Calculated properties

Crystal  Symmetry  Theory  Remark  Magnetic moment [μ_B/atom]
tetragonal PbZn8Be8Ge15N32  P-4, No. 81  B3LYP  -  0.00
monoclinic Sc6Ta2C7  C2/m, No. 12  r²SCAN  the magnetic order is undecided  0.06
tetragonal BaTeSe2  P-421m, No. 113  r²SCAN+rVV10  -  0.00
Rb2Sc6Te9  P63/mcm  r²SCAN+rVV10  -  0.00
KBiWMoO8  C2  r²SCAN+rVV10  -  0.00
hexagonal PdAuAl  P-62m, No. 189  r²SCAN+rVV10  -  0.00
trigonal MgBe4N3  P-3m1, No. 164  r²SCAN  -  0.00
rhombohedral WTeO6  R-3, No. 148  r²SCAN+U+rVV10  -  0.00
tetragonal HoWO4Cl  P4/nmm, No. 129  r²SCAN  4f moments left out  0.00
B3S3F3  P63/m  optB86b-vdW  -  0.00
tetragonal Y2NiSb2  I-42d, No. 122  r²SCAN+rVV10  -  0.00
rhombohedral LuYCu2O4  R-3m, No. 166  optB86b-vdW  -  0.00
triclinic Ge4V4Re2O25  P-1, No. 2  r²SCAN+rVV10  -  0.00
monoclinic CsCuHfSe3  P21/m, No. 11  HSE  -  0.00
orthorhombic ScTa3O9  Pmc21, No. 26  r²SCAN  -  0.00
monoclinic Co2NiPt4Au2  C2/m, No. 12  r²SCAN  -  0.00